Computed values

Task: estimate the PBEsol result for TlGeBrI₂ [Cm, #8].
Answer: lowest optical phonon frequency at Γ (imaginary shown as negative) 10.66 cm-1